Simulation summary

Compound; Functional; Result
Pbam Bi2Al4O9(010) on Fd-3m Ge(110), fit 2; r²SCAN+rVV10; "work of separation 0.587 J/m²; shortest distance across 1.93 Å; interface dipole -1.41 eV"
Nd2O2Se(01-11) with an Al(100) overlayer; r²SCAN+rVV10; "shortest distance across 1.85 Å; interface dipole 1.25 eV"